formula & case & method & remark & BDE at 0 K [eV] \\
\hline
TaFCl3 → TaCl3 + F (gas phase) & - & B2GP-PLYP-D3(BJ)//ωB97X-D3(BJ) & not checked against measurements; a ground state's spin is unsure & 5.86 \\
reaction Ir(CO)(PH3)(g) → Ir(CO)(g) + PH3(g) & - & ωB97M-V//ωB97X-D3(BJ) & not checked against measurements & 1.77 \\
gas-phase dissociation InMe2(OSiH3) → InMe(OSiH3) + CH3 & - & PBE0-D3(BJ)//ωB97X-D3(BJ) & not checked against measurements & 2.54 \\
the gas-phase dissociation GeMe2(CF3) → GeMe2 + CF3 & - & r2SCAN-D4//ωB97X-D3(BJ) & not checked against measurements; a structure keeps a stray imaginary mode & 2.14 \\
B–S bond in gas-phase BS & - & CCSD(T)//ωB97X-D3(BJ) & not checked against measurements & 5.64 \\
the gas-phase dissociation RuBr2(CO)2 → RuBr(CO)2 + Br & - & ωB97M-V//ωB97X-D3(BJ) & not checked against measurements & 2.32 \\
OsO2Cl → OsOCl + O (gas phase) & - & ωB97M-V//ωB97X-D3(BJ) & not checked against measurements; includes a large, rough spin-orbit shift & 5.74 \\
SO2Cl2 → SO2Cl + Cl (gas phase) & - & CCSD(T)//ωB97X-D3(BJ) & not checked against measurements & 2.54 \\
gas-phase dissociation SiH2(nBu) → SiH(nBu) + H & - & ωB97M-V//ωB97X-D3(BJ) & not checked against measurements & 2.71 \\
gas-phase dissociation AlHMe2 → AlHMe + CH3 & - & PBE0-D3(BJ)//ωB97X-D3(BJ) & not checked against measurements & 3.38 \\
the gas-phase dissociation GeMe(NH2)3 → GeMe(NH2)2 + NH2 & - & ωB97M-V//ωB97X-D3(BJ) & not checked against measurements & 3.75 \\
gas-phase dissociation As(OEt)2 → As(OEt) + OEt & - & ωB97M-V//ωB97X-D3(BJ) & not checked against measurements; a structure keeps a stray imaginary mode & 2.98 \\
gas-phase dissociation Ir(hfac)(CO) → Ir(hfac) + CO & hfac: hexafluoroacetylacetonato & r2SCAN-D4//ωB97X-D3(BJ) & not checked against measurements & 3.29 \\
the gas-phase dissociation WH2F3 → WH2F2 + F & - & PBE0-D3(BJ)//ωB97X-D3(BJ) & not checked against measurements; a ground state's spin is unsure & 4.68 \\
gas-phase dissociation BMe(OMe)2 → B(OMe)2 + CH3 & - & B2GP-PLYP-D3(BJ)//ωB97X-D3(BJ) & not checked against measurements & 4.40 \\
gas-phase dissociation Ru(CO)4(SMe2) → Ru(CO)4 + Me2S & - & B2GP-PLYP-D3(BJ)//ωB97X-D3(BJ) & not checked against measurements & 1.26 \\
the gas-phase dissociation Si(NMe2)(OMe) → Si(NMe2) + OCH3 & - & CCSD(T)//ωB97X-D3(BJ) & not checked against measurements & 4.61 \\
N–H bond in gas-phase NH & - & CCSD(T)//ωB97X-D3(BJ) & not checked against measurements & 3.33 \\
IrI4 → IrI3 + I (gas phase) & - & ωB97M-V//ωB97X-D3(BJ) & not checked against measurements; a ground state's spin is unsure & 1.69 \\
gas-phase dissociation SnH2Me2 → SnHMe2 + H & - & PBE0-D3(BJ)//ωB97X-D3(BJ) & not checked against measurements & 3.12 \\
Sb(NH2) → Sb + NH2 (gas phase) & - & ωB97M-V//ωB97X-D3(BJ) & not checked against measurements; a ground state's spin is unsure & 2.39 \\
reaction SnH2(AsH3)(g) → SnH2(g) + AsH3(g) & - & CCSD(T)//ωB97X-D3(BJ) & not checked against measurements & 0.47 \\
gas-phase dissociation OsMe → Os + CH3 & - & ωB97M-V//ωB97X-D3(BJ) & not checked against measurements & 2.42 \\
gas-phase dissociation InCl2(OtBu) → InCl2 + OtBu & - & B2GP-PLYP-D3(BJ)//ωB97X-D3(BJ) & not checked against measurements & 3.11 \\
InF2I → InF2 + I (gas phase) & - & r2SCAN-D4//ωB97X-D3(BJ) & not checked against measurements & 2.53 \\
gas-phase dissociation Si(NMe2)3(OH) → Si(NMe2)2(OH) + NMe2 & - & ωB97M-V//ωB97X-D3(BJ) & not checked against measurements & 4.35 \\
gas-phase dissociation Mo(NtBu)(NMe2)2 → Mo(NtBu)(NMe2) + NMe2 & - & ωB97M-V//ωB97X-D3(BJ) & not checked against measurements; a ground state's spin is unsure & 3.12 \\
WOCl4(C2H4) → WOCl3(C2H4) + Cl (gas phase) & - & r2SCAN-D4//ωB97X-D3(BJ) & not checked against measurements & 2.91 \\
the gas-phase dissociation HNiPr2 → NiPr2 + H & parent molecule: diisopropylamine & CCSD(T)//ωB97X-D3(BJ) & not checked against measurements & 3.98 \\
the gas-phase dissociation MoCl5(NCO) → MoCl5 + NCO & - & ωB97M-V//ωB97X-D3(BJ) & not checked against measurements; far from the other functionals & 1.26 \\
gas-phase dissociation BMe2(NEt2) → BMe2 + NEt2 & - & ωB97M-V//ωB97X-D3(BJ) & not checked against measurements & 5.31 \\
gas-phase dissociation BMe(NEt2) → BMe + NEt2 & - & ωB97M-V//ωB97X-D3(BJ) & not checked against measurements & 3.97 \\